1. GaNi6Ta [P4/mmm]: r2SCAN meta-GGA (remark: doubtful: the average over energy may be far from the value at the Fermi level itself, and can even change the other way) mean density of states in a window of roughly ±0.4 eV centred on E_F 0.427 states/eV per atom